At the DFT-PBEsol level, the (010) surface of Ca2SnGe (Amm2) (7.0 Å film) shows a specific surface energy of 0.9 J m-2.
According to DFT-r2SCAN, MoW<sub>3</sub>Si<sub>8</sub> (010) (Immm, no. 71) (3.9 Å thick film) (remark: doubtful: it includes the strain energy of another functional's geometry) has a specific surface energy of 2.5 J m-2.
At the SevenNet-l3i5 (machine-learned potential) level, the (110) surface of Mo2CoNi (Pmmm) (8.6 Å film) shows a specific surface energy of 2.0 J m-2.
According to DFT-r2SCAN, TiSi (010) (Cmmm, no. 65) (4.1 Å thick film) has a specific surface energy of 1.1 J m-2.
At the DFT-PBEsol level, the (11-20) surface of HfSiC2 (P63mc) (6.7 Å film) shows a specific surface energy of 1.7 J m-2.
At the DFT-PBEsol level, Mg<sub>2</sub>Ba (10-10) (P6<sub>3</sub>/mmc, no. 194) (5.7 Å thick film) shows a specific surface energy of 0.5 J m-2.
According to PET-OMat-S (machine-learned potential), body-centered tetragonal In (101) (13.8 Å thick film) has a specific surface energy of 0.3 J m-2. In the lab, In (I4/mmm) shows a mean surface energy of 0.674 J/m² (high temperature, near melting point).
At the DFT-PBEsol level, the (010) surface of TiRuO4 (Cmmm) (13.2 Å film) shows a specific surface energy of 0.7 J m-2.
At the DFT-PBEsol level, WTaN<sub>2</sub> (11-20) (P3m1, no. 156) (9.2 Å thick film) (remark: doubtful: it includes the strain energy of another functional's geometry) shows a specific surface energy of 1.5 J m-2.
According to PET-OMAD-S (machine-learned potential), Pb<sub>2</sub>SnSeTe<sub>2</sub> (10-10) (P-3m1, no. 164) (3.8 Å thick film) has a specific surface energy of 0.5 J m-2.
According to PET-OMAD-S (machine-learned potential), SnTi<sub>2</sub> (11-20) (P6<sub>3</sub>/mmc, no. 194) (4.7 Å thick film) has a specific surface energy of 1.4 J m-2.
At the EAM (force field) level, W<sub>3</sub>Ti (100) (C2/m, no. 12) (8.9 Å thick film) shows a specific surface energy of 2.2 J m-2.
According to DFT-PBE, the (100) face of ScTaRu2Si2 (Pmn21) (8.0 Å film) has a specific surface energy of 2.4 J m-2.
According to DFT (LDA), Na<sub>6</sub>SiTe (11-20) (P-6m2, no. 187) (13.3 Å thick film) (remark: doubtful: it includes the strain energy of another functional's geometry) has a specific surface energy of 0.3 J m-2.
According to SevenNet-0 (machine-learned potential), Ta<sub>2</sub>O<sub>5</sub> (010) (Cmmm, no. 65) (19.5 Å thick film) has a specific surface energy of 0.6 J m-2.
According to EAM (force field), hexagonal close-packed Zr (0001) (10.2 Å thick film) has a specific surface energy of 1.5 J m-2. In experiments on Zr (α (hcp), P63/mmc), the mean surface energy is 1.9 J/m².